DFT results

Formula  Space group  Functional  Volume [Å³/atom]
monoclinic Mo$_2$WNb$_3$  Cm  PET-OMat-S (machine-learned potential)  17.0